First-principles data

cubic Mg4SnSiO8 (space group F-43m, cubic) / DD-r2SCANH / calculated lowest direct bandgap 6.845 eV